Simulation summary

formula & system & theory & remark & low-temperature edge of the ALD window for temperatures scanned from 50 to 400 °C [°C] \\
\hline
Rh(C2H4)2(acac)/H2O2 thermal ALD process for Rh on Rh(111) & doses: 10 Pa for 2 s then 100 Pa for 10 s, with 5 s purges, acac: acetylacetonate & a mean-field microkinetic model on optB88-vdW//rev-vdW-DF2 (worse than guessing on published processes) & this model missed its lab check; the model has no sink for the precursor's carbon, so any that stays limits growth & 175 \\
Ru thermal ALD on Ru(0001) with Ru(Me-amd)2(CO)2 as the precursor and N2O as the co-reactant & doses: 10 Pa for 2 s then 100 Pa for 10 s, with 5 s purges, Me-amd: N,N'-dimethylacetamidinate & a mean-field microkinetic model on rev-vdW-DF2 (worse than guessing on published processes) & this model missed its lab check; the model has no sink for the precursor's carbon, so any that stays limits growth; rests on which adsorbates are assumed to crowd each other; the precursor may go on decomposing, so the real window may end far lower; the film may be impure & 300 \\